DFT results

akimotoite (MgSiO3) (R-3), -3% biaxial strain in the (0001) plane, other dimensions held by rigid-ion Morse (force field) -> elastic strain energy 29.95 meV per atom, average in-plane stress (tensile positive) -18.69 GPa
tetragonal BST50 (BaSrTi2O6) (P4/mmm, No. 123) by DFT (PBEsol) -> cell volume per atom 12.2 A^3/atom
orthorhombic Cu2InAlO4 (Imm2, No. 44), +0.5% equibiaxial strain in (100) by DFT (PBE) -> length of lattice vector a 3.088 Å, unit-cell edge length b 23.13 Å, lattice constant c 5.510 Å, crystallographic density Dx 5.618 g cm⁻³, average nearest-neighbor distance ⟨dNN⟩ 1.918 Å, min. Al–1NN distance 1.930 Å
GeSiCSn (R3m) by SCAN -> density of states within about 0.2 eV of the Fermi energy 0.352 states/eV per atom, ⟨vF⟩ 8.511 10⁵ m/s